Q: What does r²SCAN give for kappa-Hf9Mo4Fe?
A: The DOS at the Fermi level is 0.98 per eV per atom.